DFT results

Lu₂Mg₂Si₂Te (R3̄m, no. 166) | r2SCAN+rVV10 | incompressibility: 65 GPa
MgZnO2 (P4/nmm) | DFT (r2SCAN) | incompressibility: 179 GPa
LiTi₂N₃ (Fddd, no. 70) | DFT (r2SCAN) | incompressibility: 193 GPa
RbSc3Te5 (C2/m) | r2SCAN+rVV10 | incompressibility: 32 GPa
Zr₂Ge₂SbTe (Pmma, no. 51) | DFT (r2SCAN) | incompressibility: 98 GPa
NiCuBe₂ (Fm3̄m, no. 225) | DFT (r2SCAN) | incompressibility: 174 GPa
Ni₃CuGe₄ (Pm, no. 6) | DFT (r2SCAN) | incompressibility: 106 GPa
Zn₃Al₂Sn₃N₈ (Pc, no. 7) | r2SCAN+rVV10 | incompressibility: 169 GPa
zinc(II) chloride (P2₁/c, no. 14) | r2SCAN+rVV10 | incompressibility: 17 GPa [measured: ZnCl2 (distorted CdI2 type): bulk modulus 45 GPa (high-pressure form)]
HfNi₂Cu₄Ga₆ (Immm, no. 71) | DFT (PBEsol) | incompressibility: 144 GPa
PtAlSn (F4̄3m, no. 216) | DFT (PBEsol) | incompressibility: 127 GPa
BaCdO (P4/nmm) | DFT (r2SCAN) | incompressibility: 61 GPa